{"compound": "Sr2CaMgCu4P4", "space_group": "C2/m", "method": "r²SCAN", "formation enthalpy [eV/atom]": -0.84}
{"compound": "Pb5SnSe5S", "space_group": "Pm", "method": "r²SCAN", "formation enthalpy [eV/atom]": -0.63}
{"compound": "RhAg8", "space_group": "I4/mmm", "method": "vdW-DF-C09", "remark": "doubtful: it includes the strain energy of another functional's geometry", "formation enthalpy [eV/atom]": 0.09}
{"compound": "ordered HgSe0.4Te0.6", "space_group": "I-4m2", "method": "PBEsol+D3(BJ)", "remark": "doubtful: it includes the strain energy of another functional's geometry", "formation enthalpy [eV/atom]": -0.05}
{"compound": "Cd6S5Se", "space_group": "C222", "method": "optB88-vdW", "remark": "doubtful: it includes the strain energy of another functional's geometry", "formation enthalpy [eV/atom]": -0.71}
{"compound": "BiSb7S12", "space_group": "Pm", "method": "r2SCAN+D3(BJ)", "formation enthalpy [eV/atom]": -0.39}
{"compound": "TiPtCu4", "space_group": "F-43m", "method": "HSE06", "formation enthalpy [eV/atom]": -0.28}
{"compound": "HfIr5Al4", "space_group": "P4/mmm", "method": "PET-OMat-S (machine-learned potential)", "formation enthalpy [eV/atom]": -0.97}
{"compound": "TaNiSi", "space_group": "Pnma", "method": "TM", "remark": "doubtful: it includes the strain energy of another functional's geometry", "formation enthalpy [eV/atom]": -0.79}
{"compound": "Hf3PtS8", "space_group": "P2/m", "system": "two-dimensional crystal, 1 layer", "method": "r²SCAN", "remark": "doubtful: it includes the strain energy of another functional's geometry", "formation enthalpy [eV/atom]": -1.44}
{"compound": "VSn2Se6", "space_group": "R-3", "system": "two-dimensional crystal, 1 layer", "method": "PET-OMat-S (machine-learned potential)", "remark": "not the ground state; doubtful: it includes the strain energy of another functional's geometry", "formation enthalpy [eV/atom]": -0.41}
{"compound": "Ca2CdSb2", "space_group": "Cmc2_1", "method": "PET-MAD-S 1.6+D3(BJ) (machine-learned potential)", "formation enthalpy [eV/atom]": -0.98}
{"compound": "RbNa2Au3BiSb", "space_group": "R3m", "method": "LDA", "formation enthalpy [eV/atom]": -0.33}
{"compound": "Sr2AlGeAs", "space_group": "P2_1/m", "method": "LDA", "remark": "doubtful: it includes the strain energy of another functional's geometry", "formation enthalpy [eV/atom]": -0.70}
{"compound": "TaTi2Fe", "space_group": "Ama2", "method": "HSE06", "formation enthalpy [eV/atom]": 0.33}
{"compound": "CsRbNbI6", "space_group": "F-43m", "method": "PET-OMAD-S (machine-learned potential)", "formation enthalpy [eV/atom]": -1.09}
{"compound": "Pt3Pd2Zn4", "space_group": "P-3m1", "method": "PET-MAD-S 1.6 (machine-learned potential)", "formation enthalpy [eV/atom]": -0.54}
{"compound": "ZnN6", "space_group": "C2", "method": "PET-OMAD-S (machine-learned potential)", "formation enthalpy [eV/atom]": 0.27, "expt.": "ZnN6 (phase not stated): formation enthalpy = 0.315 eV/atom"}
{"compound": "VSn", "space_group": "P6/mmm", "method": "LDA", "remark": "doubtful: it includes the strain energy of another functional's geometry", "formation enthalpy [eV/atom]": -0.07}
{"compound": "PoSe3", "space_group": "Im-3m", "method": "HSE06", "formation enthalpy [eV/atom]": 0.29}
{"compound": "IrCoGe4", "space_group": "P4/mmm", "method": "LDA", "remark": "doubtful: it includes the strain energy of another functional's geometry", "formation enthalpy [eV/atom]": -0.23}
{"compound": "Rb2CaBr4", "space_group": "C2/m", "method": "r2SCAN+rVV10+SOC", "remark": "doubtful: it includes the strain energy of another functional's geometry", "formation enthalpy [eV/atom]": -2.31}
{"compound": "Ta2NbRu", "space_group": "Fm-3m", "method": "r2SCAN+SOC", "formation enthalpy [eV/atom]": -0.30}
{"compound": "BeHgS2", "space_group": "Pmn2_1", "method": "HSE06", "formation enthalpy [eV/atom]": -0.65}
{"compound": "Ag5F4Br", "space_group": "I4/m", "method": "r²SCAN", "formation enthalpy [eV/atom]": -1.03}
{"compound": "LaNiAu2", "space_group": "Cmcm", "method": "PBEsol", "formation enthalpy [eV/atom]": -0.59}
{"compound": "Sr6Hg4SnGe3", "space_group": "C2", "method": "PET-MAD-S 1.6 (machine-learned potential)", "formation enthalpy [eV/atom]": -0.59}
{"compound": "NbTaMo7", "space_group": "Fmm2", "method": "SevenNet-l3i5 (machine-learned potential)", "formation enthalpy [eV/atom]": -0.11}
{"compound": "La4AuBr5", "space_group": "C2/m", "method": "HSE06", "remark": "doubtful: it includes the strain energy of another functional's geometry", "formation enthalpy [eV/atom]": -1.71}
{"compound": "Sc8Pt6SnGe", "space_group": "Fmm2", "method": "LDA", "remark": "doubtful: it includes the strain energy of another functional's geometry", "formation enthalpy [eV/atom]": -1.08}
{"compound": "Hf4C2AsS", "space_group": "P-6m2", "method": "r2SCAN+SOC", "remark": "doubtful: it includes the strain energy of another functional's geometry", "formation enthalpy [eV/atom]": -1.33}
{"compound": "Ta2WN3", "space_group": "P-6m2", "method": "r²SCAN", "formation enthalpy [eV/atom]": -0.92}